Relaxed structures from a DFT study of the aqueous cleavage of the Hf-N bond of HfF3-NHHf(OH)3 (a cluster model of the oxidised surface of a nitride of Hf) by H2O2 (keeping its O-O bond); 3 further explicit waters

They can include metastable forms and fragments. Learned potentials proposed many of the starting structures.

The reactants' complex (3 F, 12 H, 2 Hf, 1 N and 8 O atoms, singlet), relaxed in B3LYP-D4 in a continuum of water:
26
pbc="F F F"
O -0.068 2.049 -1.057
Hf 1.348 1.15 0.06
O 2.164 0.11 -1.473
O 2.958 1.964 0.876
N 0.584 -0.703 0.98
Hf -1.673 -1.206 0.772
F -1.072 -2.768 -0.4
F -3.604 -1.588 0.45
F -1.54 -2.281 2.433
O 0.34 -1.234 -2.834
O 0.595 -2.609 -2.482
O -1.59 -0.163 -1.224
O 0.167 2.032 1.792
O -1.992 0.628 1.634
H -0.446 2.918 -0.86
H 3.035 -0.313 -1.481
H 3.08 2.832 1.283
H 0.767 -0.682 1.99
H 1.078 -0.739 -2.356
H 1.106 -1.511 0.627
H -1.23 0.765 -1.192
H -1.013 -0.611 -1.897
H 0.557 2 2.68
H -0.74 1.575 1.841
H -2.814 1.129 1.539
H 0.003 -2.743 -1.701

The products' complex (3 F, 12 H, 2 Hf, 1 N and 8 O atoms, singlet), relaxed in B3LYP-D4 in a continuum of water:
26
pbc="F F F"
O -2.079 -0.485 -0.716
Hf -1.155 1.067 -1.691
O -2.515 2.445 -1.42
O 0.422 1.979 -0.752
N 0.51 -0.632 -1.911
Hf 0.415 -0.496 2.716
F 1.316 0.58 4.125
F -0.471 -1.66 4.06
F -0.977 0.874 2.325
O 1.97 -1.822 2.33
O 2.654 -1.85 1.06
O -0.682 -1.613 1.124
O -1.1 0.988 -3.698
O 1.544 0.601 1.136
H -2.999 -0.37 -0.435
H -3.184 3.121 -1.284
H 0.327 2.906 -0.489
H 0.855 -0.963 -1.005
H 0.158 -1.456 -2.406
H 1.328 -0.306 -2.433
H -1.26 -1.179 0.402
H -0.289 -2.415 0.748
H -1.67 1.55 -4.241
H 1.113 1.158 0.403
H 2.197 0 0.723
H 3.575 -2.022 1.327

An intermediate (3 F, 12 H, 2 Hf, 1 N and 8 O atoms, singlet), relaxed in B3LYP-D4 in a continuum of water:
26
pbc="F F F"
O 3.028 0.554 -0.167
Hf 1.245 0.277 -1.011
O 1.018 2.169 -2.267
O -0.952 0.162 -1.473
N 0.663 -1.481 0.189
Hf -0.931 -1.502 1.877
F -0.94 -3.496 1.655
F 0.656 -1.195 3.063
F -2.254 -1.743 3.373
O -1.171 0.652 2.036
O -2.441 1.208 1.613
O 0.483 1.753 0.485
O -2.289 -1.11 0.322
O 1.856 -0.608 -2.638
H 3.204 0.986 0.68
H 1.572 2.283 -3.057
H -1.564 -0.331 -0.823
H 1.52 -1.873 0.593
H 0.949 3.039 -1.839
H -2.752 0.509 0.986
H 1.145 2.245 0.994
H -0.189 1.344 1.163
H -1.411 0.968 -1.756
H -2.915 -1.777 0.006
H 2.135 -0.839 -3.529
H 0.336 -2.193 -0.474

An intermediate (3 F, 12 H, 2 Hf, 1 N and 8 O atoms, singlet), relaxed in B3LYP-D4 in a continuum of water:
26
pbc="F F F"
O -1.278 3.279 0.593
Hf -0.757 1.555 -0.301
O -1.692 1.694 -2.058
O 0.181 1.104 1.741
N -0.478 -0.687 -0.322
Hf 1.534 -1.776 -0.4
F 3.261 -2.768 -0.142
F 1.762 -0.924 1.473
F 0.726 -3.161 -1.614
O 2.048 -0.805 -2.155
O 2.65 0.027 -1.097
O 0.556 -3.293 1.035
O -2.746 0.857 0.686
O 1.098 2.026 -1.035
H -1.531 3.451 1.509
H 0.542 1.845 2.251
H 0.849 0.367 1.765
H -1.008 -1.019 -1.135
H -2.63 1.775 -2.277
H 1.209 2.608 -1.8
H 0.407 -4.206 0.738
H 0.838 -3.34 1.963
H -3.429 1.538 0.805
H -3.208 0.059 0.38
H 2.061 0.882 -1.087
H -0.966 -1.089 0.485

An intermediate (3 F, 12 H, 2 Hf, 1 N and 8 O atoms, singlet), relaxed in B3LYP-D4 in a continuum of water:
26
pbc="F F F"
O 2.732 0.602 0.162
Hf 1.116 0.319 -0.974
O 1.32 2.108 -2.412
O -0.911 -0.14 -1.937
N 0.501 -1.458 0.23
Hf -1.261 -1.492 1.69
F -2.757 -1.445 3.021
F 0.151 -1.254 3.134
F -1.281 -3.47 1.602
O -1.18 0.802 1.952
O -0.458 1.32 3.086
O -0.055 1.77 -0.021
O -2.374 -0.95 0.056
O 1.97 -0.617 -2.52
H 2.773 0.994 1.045
H 1.256 3.019 -2.08
H -0.905 -0.822 -2.626
H 1.323 -1.801 0.739
H 2.02 2.101 -3.085
H 0.038 0.52 3.376
H -0.661 2.344 -0.51
H -0.711 1.267 1.108
H -1.579 -0.441 -1.236
H -3.241 -0.524 0.131
H 1.887 -0.556 -3.479
H 0.286 -2.196 -0.452

The products' complex (3 F, 12 H, 2 Hf, 1 N and 8 O atoms, singlet), relaxed in B3LYP-D4 in a continuum of water:
26
pbc="F F F"
O -2.862 -1.162 0.873
Hf -0.915 -0.84 1.2
O -0.858 1.225 1.235
O -0.812 -1.188 3.115
N -0.508 -3.143 0.804
Hf 1.617 2.391 -1.938
F 3.215 2.652 -3.094
F 0.419 2.958 -3.448
F 2.34 3.62 -0.53
O 1.349 0.332 -2.158
O 2.219 0.65 -0.979
O -0.303 2.605 -0.82
O 1.32 -0.84 0.908
O -0.71 -0.728 -1.031
H -3.354 -1.126 0.042
H -0.682 1.707 2.056
H -0.649 -1.453 4.025
H 0.394 -3.452 1.176
H -1.221 -3.738 1.234
H -0.503 -3.371 -0.195
H -0.514 2.058 0.031
H -1.119 2.641 -1.341
H 1.853 -0.725 1.71
H -1.505 -0.549 -1.554
H 0.082 -0.302 -1.515
H 1.707 -0.223 0.193
